Within the study of a defect in DD-RSH-CAM (with r²SCAN's lattice and size correction), Hf_Ga in SrNdGaO4 in Aem2, No. 39 (remark: 4f levels left out) is found to have a depth of the defect donor level below the conduction band edge (DD-RSH-CAM functional) of 0.70 eV and a deepest defect level from the nearest band edge (DD-RSH-CAM) of 0.70 eV.